## MoRh6Ga [P4/mmm, no. 123]
LDA (VWN) results
DOS within ~0.2 eV of EF: 0.698 states/eV per atom

## Cr2NiCu [P4/mmm, no. 123]
HSE12 results
remark: doubtful: it relaxed to a cell whose proportions differ from the given one's by over 8%
computed band gap: 0.00 eV

## Ta4Sb2AsP [P-3m1, no. 164]
HISS results
remark: doubtful: it relaxed to a cell whose proportions differ from the given one's by over 8%
DOS within ~0.2 eV of EF: 0.104 states/eV per atom

## GeHf5N8 [F-43m, no. 216]
DFT-PBEsol results
remark: doubtful
static k value: 61.7